compound & symmetry & case & theory & remark & result \\
\hline
wurtzite gallium nitride & P6$_{3}$mc, #186 & Sc$_{\mathrm{Ga}}$-V$_{\mathrm{N}}$ complex, charge +2, spin 1/2, about Cs symmetry, nucleus: Ga with 4 N at 1.92 to 2.00 Å, 6.04 Å from the atom with the most spin, mean of 2 alike & PBEsol on HSE06 geometries & rough, as it's sensitive to the k-mesh; the isotropic part lacks core polarization & A$_{iso}$(⁶⁹Ga) 19.5 MHz; axial hyperfine coupling constant b of ⁶⁹Ga (with A∥ = a + 2b) 1.56 MHz \\
CoSi(100) slab with one Pd atom substituted at the Si site 3.0 Å below its Co/Si-terminated surface & - & - & RPBE on rescaled rev-vdW-DF2 geometries & the same calculation in rev-vdW-DF2 missed its lab check on pure metals & segregation energy ΔE$_{seg}$ referenced to a like site 4.4 Å beneath the surface (negative values favour this site) -0.05 eV \\
H transfer to the surface (AlH(CH$_{3}$)$_{2}$* → Al(CH$_{3}$)$_{2}$* + H*) on the Al-terminated Al$_{3}$Ta(110) slab with a preadsorbed Br layer of 7.2 atoms nm⁻² & - & surface cell area 1.4 nm² & rev-vdW-DF2 & this method missed its lab check on clean surfaces' barriers; the layer has a lower arrangement that the search missed; the barrier may be too high, as the path starts above the reactants' lowest state; the saddle has no imaginary mode on a rigid slab; the surface itself rearranges; counts from the reactant's rearranged layer; the top may be too high, as its layer is in a higher form than the reactant's; may include a further rebuilding of the surface; any barrier to entering the layer is left out & saddle-point energy with respect to the gaseous reactant -0.03 eV \\
Si(100)-2×1 with the dangling bond of every dimer atom saturated by one I & - & etch step (*Si)2(*SiI)SiI + HF(g) → (*Si)2SiIF + *SiHI (HF breaking the Si-Si dimer bond), 1.18 nm² surface cell & r²SCAN+rVV10 & includes the strain of a crowded layer & equilibrium length of the product's new Si-F bond 1.62 Å; equilibrium length of the product's new Si-H bond 1.53 Å \\
Ti (titanium) & P6$_{3}$/mmc, #194 & free-standing (0001) nanofilm (thickness 2.32 nm), 10-monolayer film, J ∥ [1$\bar{1}$00], 300 K & RPBE on rescaled r²SCAN geometries & not checked against measurements; functionals differ widely on its moments & ballistic conductance per unit width 18.1 G₀/nm; ballistic conductance per unit cross-sectional area 0.598 ×10¹⁵ S/m²; bulk-normalized ballistic conductance per area 0.994; CRTA conductivity divided by the bulk value at identical τ 0.847; majority-spin ballistic conductance fraction G$_{maj}$/(G$_{maj}$ + G$_{min}$) 51 % \\
WZ AlN(0001) between (0001)-oriented ruthenium plates with no voltage across them & - & 8 cation planes thick, hcp Ru strained to fit the film, abrupt single-domain model, with 1/3 N removed for each outermost cation at its top interface, polarized away from the top interface & PBEsol with a finer k-mesh on r²SCAN+rVV10 geometries & not checked against measurements; includes any change in the interface's reconstruction & energy change from the stoichiometric interface (relative to N2 at 0 K, uncorrected) 2.56 eV per N removed \\
c-boron nitride & - & S$_{\mathrm{N}}$-V$_{\mathrm{N}}$ complex, charge +1, spin 1/2, about Cs symmetry, nucleus: N with 4 B at 1.54 to 1.56 Å, 3.15 Å from the atom with the most spin, mean of 2 alike & DD-PBE0 on HSE06 geometries & a lower, rearranged state exists & ¹⁴N isotropic hyperfine coupling constant 9.86 MHz; nitrogen-14 anisotropic hyperfine parameter (A∥ − a)/2 1.20 MHz; ¹⁴N quadrupole coupling constant e²qQ/h -0.22 MHz; site spin magnetisation (Voronoi-cell integration) 0.020 electrons \\
C-type yttrium oxide & - & Ca$_{\mathrm{Y}}$-Si$_{\mathrm{Y}}$ complex, charge -1, spin 1/2, on the Y site with 6 O at a mean 2.28 Å and the Y site with 6 O at a mean 2.28 Å, about C1 symmetry, nucleus: Y with 6 O at 2.22 to 2.68 Å, 3.89 Å from the atom with the most spin & DD-PBE0 on HSE06 geometries & hardly checked against measurements for such a metal; this charge is never the stable one; the orbital term is left out, and may be large; the isotropic part lacks core polarization & isotropic part of the ⁸⁹Y hyperfine tensor -62.9 MHz; ⁸⁹Y dipolar hyperfine coupling constant T (A∥ = A$_{iso}$ + 2T) -5.12 MHz \\
Pca2₁ Hf$_{0.5}$Zr$_{0.5}$O$_{2}$:C (1.56% anion-site substitution, 1.56% of O sites vacant for charge compensation) & - & mechanically free, single Hf$_{16}$Zr$_{16}$CO$_{62}$ SQS, monodomain, long axis as 1, polarization as 3, sign of P taken from the fluorite reference & DFT-PBEsol & not checked against measurements & piezoelectric charge coefficient (d33) -1.4 pm/V; piezoelectric charge coefficient (d31) -2.2 pm/V; piezoelectric charge coefficient (d32) -2.0 pm/V; piezoelectric charge coefficient (d15) -2.0 pm/V; piezoelectric charge coefficient (d24) 11.0 pm/V; substrate-clamped piezoelectric response d33,f along c -2.69 pm/V \\
Li-Ta codoped zincblende GaN with 4.17% and 4.17% of the cations replaced, respectively & - & zero pressure, one Ga$_{44}$Li$_{2}$Ta$_{2}$N$_{48}$ SQS & HSE06 on r²SCAN+rVV10 geometries & this method missed its lab check & calculated band-gap energy (counting any defect levels) 1.70 eV \\
ZB gallium arsenide & - & Ga$_{\mathrm{As}}$-V$_{\mathrm{As}}$ complex, charge 0, spin 1/2, about C1 symmetry, nucleus: Ga with 1 Ga at 2.41 Å and 3 As at 2.45 to 2.50 Å, 2.41 Å from the atom with the most spin & DD-PBE0 on HSE06 geometries & rough, as it's sensitive to the k-mesh; the isotropic part lacks core polarization & A$_{iso}$(⁶⁹Ga) 40.2 MHz; axial hyperfine coupling constant b of ⁶⁹Ga (with A∥ = a + 2b) 4.54 MHz \\
Sc substituting for one Al atom at a depth of 4.1 Å in Al/Co-terminated CoAl(110) & - & - & rev-vdW-DF2 & - & perpendicular height of scandium measured from the outermost atoms of the clean surface -4.08 Å; Sc off-centering distance 0.04 Å; nearest-neighbor Sc–Co distance 2.51 Å; nearest-neighbor Sc–Al distance 2.85 Å; AIM atomic charge q_Sc 1.26 e; max. host atom displacement 0.11 Å \\
O-for-N substitution at an N dangling-bond site back-bonded to two Si, near the Si$_{2}$N$_{2}$O/Si(001) interface & - & at a depth of 0.4 Å in amorphous Si$_{2}$N$_{2}$O from interface 1 & DFT-HSE06 & one site in one model; one charge is only metastable; this method missed its lab check & +2/0 CTL with respect to the VBM of Si -0.34 eV; +1/0 CTL with respect to the VBM of Si -1.17 eV \\
MoC (molybdenum monocarbide) & P$\bar{6}$m2, #187 & vacancy-assisted Ge migration, substitutional on the C site, paired with V_C & optB86b-vdW on r²SCAN geometries & not checked against measurements; activation energies built on it missed their lab check & activation energy for migration within the (001) plane 2.70 eV; upper limit on the migration energy for diffusion in all three dimensions 5.06 eV; highest transition-state energy among the impurity hops, referenced to the ground-state impurity–vacancy complex 2.42 eV \\
unpassivated Ir(111) surface & - & reaction OMe* → O* + CH3* (ligand's decomposition on a metal; following MeOH → OMe* + H), 1.02 nm² surface cell & transition-state theory on rev-vdW-DF2//r²SCAN+rVV10 & not checked against measurements & decadic logarithm of the kinetic constant in 1/s from the starting configuration of the reaction path at 100 °C -4.5; decadic logarithm of the kinetic constant in 1/s from the starting configuration of the reaction path at 200 °C -0.8; decadic logarithm of the kinetic constant in 1/s from the starting configuration of the reaction path at 300 °C 1.6; decadic logarithm of the kinetic constant in 1/s from the starting configuration of the reaction path at 400 °C 3.4 \\
amorphous indium gallium zinc oxide with an atomic ratio of In:Ga:Zn = 5:1:6 & - & O atom (bonded to 2 In, 1 Ga and 1 Zn; 2.88 Å from the defect) at an O vacancy holding one H (charge +1; as H on metal; the missing O was bonded to 3 In; nearest metals In at 2.1 Å, In at 2.3 Å, In at 2.5 Å, Zn at 3.4 Å and In at 3.5 Å) & LAK on r²SCAN geometries & such values missed their lab check; a learned potential made the glass & ¹⁷O QCC (C_Q) 3.46 MHz \\